Computed values

chalcopyrite copper aluminum ditelluride, aluminum-on-tellurium antisite defect (Al_Te)
functional: r2SCAN+rVV10 with HSE06 band edges
remark: further charges may be stable
zero phonon line (hole capture at charge -1): 1.22 eV
relaxation energy (hole capture at charge -1): 0.18 eV
mean phonon energy (hole capture at charge -1): 22 meV
lower bound on the Huang Rhys factor (hole capture at charge -1): 8.3
classical barrier to nonradiative capture (hole capture at charge -1): 1.46 eV
emission peak if radiative (hole capture at charge -1): 1.03 eV

Cu2MgSiTe4 (I-42m), (001) surface, ending in half a plane of Cu over 2 Te, from the bulk band edges
functional: HSE
ionization energy: 5.1 eV